[harmonic transition-state theory on rev-vdW-DF2] the reaction HCOOH* → CHOH* + O* on Ru(10-15) precovered with 0.6 cymene per nm², 1.69 nm² cell, cymene: p-cymene (remark: this method missed its lab check on clean surfaces' barriers; the barrier may be far too high, as the path may not begin at the reactant's lowest pose; the search may have missed a lower arrangement of the layer): log10 of the reverse rate constant in s⁻¹ at 300 °C, per site at unit coverages = -0.4
[r²SCAN] amorphous oxide with a metal composition of In:Ga:Zn = 1:1:4, In atom (bonded to 4 O and 1 H; to 5 O without the defect; 1.90 Å from the defect) at an O vacancy holding one H (charge +1; as H on metal; the missing O was bonded to 2 In and 2 Zn; nearest metals In at 1.9 Å, Zn at 2.0 Å, Zn at 2.2 Å, In at 3.0 Å and Ga at 3.0 Å) (remark: not checked against measurements; a learned potential made the glass; without the cell's charged background, about 0.2 eV higher per unit of positive charge; with the core hole its sign may differ): initial-state ΔBE(In 1s) vs. the In mean in the defect-free film = 0.21 eV, initial-state In 1s core-level shift (CLS) from the same atom's binding energy in the pristine structure = 0.51 eV